DFT results

compound, case, theory, remark, E_coads of both molecules before reaction (negative if bound) [eV], "E_rxn, isolated reactants to isolated products [eV]", "lowest reaction energy found among the sites, separated reactants to separated products [eV]", "ΔE from separated reactants to adsorbed products, prior to desorption [eV]"
α-quartz SiO2(0001) with 9.7 geminal silanols per nm², "etch step (*O)2Si(OH)2 + HF(g) + NH3(g) → (*O)SiF(OH)2 + *OH + NH3(g) (HF breaking the Si-O back bond, with NH3 as the proton's relay), 1.44 nm² cell", r2SCAN+rVV10, not checked against measurements, -1.25, 0.43, -0.32, -0.24